First-principles data

ScHfAl in P63/mmc | r2SCAN meta-GGA | E_hull (compound itself excluded from the hull) 62 meV per atom | total DOS at the Fermi energy 1.13 per eV per atom
CaNi2P2 in I4/mmm | DFT (PBEsol) | resistivity anisotropy ρ_max/ρ_min 2.00 | electron-phonon resistivity at 300 K along the direction of highest conductivity 8.31 μΩ cm | ρ(300 K) for 8 nm × 8 nm wire 18.6 μΩ cm
ThSbTe in P4/nmm, No. 129, wavelength: 633, thickness: 10 | PBE, for the best-conducting or the mean polarisation | lowest plasmon energy for the most conductive or the average polarisation 15.27 eV
NaTlPtS2 in Cmc21, No. 36 | DFT (PBE) | static relative permittivity 23.6
KCu8Se2 in Cmmm, No. 65 | r2SCAN meta-GGA | crystallographic density Dx 6.77 g/cm^3 | E_coh 3.63 eV atom⁻¹ | total DOS at the Fermi energy 0.232 per eV per atom
Li2SiF6 in P312, No. 149 | r2SCAN meta-GGA | net magnetization 0.00 μ_B/atom
CsCaCoH6 in F-43m, No. 216 | r2SCAN meta-GGA | atomic volume 13.3 Å³/atom
Mg3Pt2Be3 in R-3m, No. 166, element: Pt | PBEsol, harmonic | one-dimensional root mean square displacement of platinum atoms at 298 K (PBEsol) 0.104 Å
Cs3NaO in P63/mmc | DD-r²SCANH with spin-orbit coupling | DD-r²SCANH Eg(min. direct) − Eg(fundamental) 0.35 eV
AcPd5P3 in Cmcm, No. 63 | r2SCAN meta-GGA | calculated bandgap 0.00 eV
HfPb2 in P6222, No. 180 | r2SCAN meta-GGA | E_f 0.04 eV atom⁻¹
Sr5Au2O8 in I4/mmm, No. 139 | r2SCAN meta-GGA (remark: without LO-TO splitting) | ω_max(Γ) 596 cm⁻¹